Calculated properties

Q: What does mBEEF give for ordered K0.5Na0.5Mg0.75Zn0.25P (Fmm2, orthorhombic)?
A: The energy of mixing from KNaMg2P2 and KNaZn2P2 in the P4mm structure is 0.075 meV/atom.